Calculated properties

According to RPBE, the aluminum vacancy adjacent to interstitial oxygen (V_Al–O_i) in Al8Mo3 intermetallic (space group C2/m) (vacancy on the 4i Al site whose nearest neighbor is Mo at 2.55 Å, cell with β = 101°) (remark: not checked against measurements) has a formation energy relative to that of O's most stable site (extreme Al-rich limit, where a native defect costs no energy) of 3.24 eV, a formation energy relative to that of O's most stable site (extreme Mo-rich limit, where a native defect costs no energy) of 0.84 eV and a formation energy relative to that of O's most stable site (chemical potentials midway between their two extremes) of 1.61 eV.
According to r2SCAN, interstitial O next to a vacancy of Ta in Al3Ta (space group I4/mmm) (D022 structure) (remark: not checked against measurements) has a formation energy relative to that of O's most stable site (extreme Al-rich limit, where a native defect costs no energy) of 0.00 eV, a formation energy relative to that of O's most stable site (extreme Ta-rich limit, where a native defect costs no energy) of 0.43 eV and a formation energy relative to that of O's most stable site (chemical potentials midway between their two extremes) of 0.00 eV.